Simulation summary

Calculations on the reaction Si-H* + AlMe3 → Si-AlMe2* + CH4 (ligand exchange on a hydrogen-ended surface) on 4H-SiC(0001) with 1 ML H (one per top Si) (0.98 nm² cell) with r2SCAN+rVV10 (remark: on the hexagonally stacked one of this polytype's two terraces) yield a newly formed Al–Si bond distance in the final state of 2.53 Å.